According to RPBE//rev-vdW-DF2, the reaction Rh(cyclo[CH2CH2CHCHCH2CHCHCH])(EtCp)* → Rh(EtCp)* + cyclo[CH2CH2CHCHCH2CHCHCH]* on Rh(100) (remark: this method puts whole depositions too far uphill; a bond is so stretched that an adsorbate may be little more than its pieces) has a reaction energy E_rxn, non-interacting separate adsorbates of -0.96 eV.
According to rev-vdW-DF2, CH3OH* decomposition to CH2OH* and H* on the (211) face of iridium carrying 1.6 acetylacetonate groups per square nanometer (1.82 nm² cell, acac: acetylacetonate) (remark: not checked against measurements; the layer has a lower arrangement that the search missed; the search may have missed a lower arrangement of the layer) has a reaction energy E_rxn, non-interacting separate adsorbates of -0.55 eV.
At the r2SCAN+rVV10//rev-vdW-DF2 level, the reaction Ni(CH3N(CH3)CH2C(CH3)O)* → Ni* + CH3N(CH3)CH2C(CH3)O* on Al-terminated NiAl(100) (remark: this method puts whole depositions too far uphill) shows a reaction energy E_rxn, non-interacting separate adsorbates of -0.29 eV.
At the HSE06-D3(BJ)//r2SCAN+rVV10 with a CCSD(T) cluster correction level, the etch step (*NH)2(*O)SiF + HF(g) + NH3(g) → (*NH)2SiF2 + *OH + NH3(g) (HF breaking the Si-O back bond, with NH3 as the proton's relay; NH in place of two of the site's O neighbours) on α-cristobalite SiO2(101) slab terminated by 4.9 single Si–OH groups per nm² of surface (A_cell = 1.63 nm²) (remark: not checked against measurements) shows an overall reaction energy (isolated reactants to isolated products) of 0.12 eV.
At the RPBE//rev-vdW-DF2 level, the reaction CH3OH* → CH2OH* + H* on Ru(0001) precovered with 5.9 O per nm² (1.02 nm² cell) (remark: not checked against measurements) shows a reaction energy E_rxn, non-interacting separate adsorbates of 0.72 eV.
According to rev-vdW-DF2, scission of surface-bound SiCl2CH2CHCH2 into surface-bound CH2CHCH2 and SiCl2 on the Co/Si termination of CoSi2(110) (remark: not checked against measurements) has a reaction energy E_rxn, non-interacting separate adsorbates of 0.62 eV.
At the r2SCAN+rVV10//rev-vdW-DF2 level, the reaction CH2CHCH2* → CH2CHCH* + H* on Al-terminated Ni2Al3(10-11) (remark: not checked against measurements) shows a reaction energy E_rxn, non-interacting separate adsorbates of 0.07 eV.